DFT results

| crystal | symmetry | system | functional | result |
|---|---|---|---|---|
| full-Heusler ScNi₂In | - | Nb(Sc), 12.5% Nb | HSE06 hybrid DFT | density of states within about 0.4 eV of the Fermi level 0.475 states/eV per atom |
| Ti-Pd compound Ti₃Pd₅ | P4/mmm | Cd(Ti) (next to 9 Pd and 5 Ti), 16.7% Cd | r2SCAN+SOC | density of states within about 0.4 eV of the Fermi level 0.640 states/eV per atom |
| tantalum niobium carbide (Ta₅Nb₃C₈) | R3̄m | Hf(Nb) (site 2 of 2), 11.1% Hf | BEEF-vdW | density of states within about 0.4 eV of the Fermi level 0.330 states/eV per atom |
| cobalt hafnium silicide (Co₂HfSi₂) | I4/mmm | In(Hf), 1 in 5 | vdW-DF-cx | density of states within about 0.4 eV of the Fermi level 0.570 states/eV per atom |
| SrFe₂PAs | I4mm | Ga(As), 1 in 5 | DFT-LDA | density of states within about 0.4 eV of the Fermi level 0.733 states/eV per atom |
| titanium tantalum aluminum carbide (TiTa₅Al₂C₄) | P3̄m1 | Si(C) (next to 3 Ta and 3 Ti), 25% Si | r2SCAN+SOC | density of states within about 0.4 eV of the Fermi level 0.355 states/eV per atom |
| Pt-Au compound Pt₃Au | Pm3̄m | - | r2SCAN meta-GGA | density of states within about 0.4 eV of the Fermi level 1.015 states/eV per atom; shear modulus (Hill average) 54.44 GPa; Young's modulus (Hill average) 151.8 GPa; Poisson's ratio (Hill average) 0.394; longitudinal speed of sound in a polycrystal 3.903 km/s; transverse speed of sound in a polycrystal 1.629 km/s |
| titanium molybdenum silicide (TiMoSi) | P31m | Hf(Ti), 1 in 9 | optB88-vdW | density of states within about 0.4 eV of the Fermi level 0.847 states/eV per atom |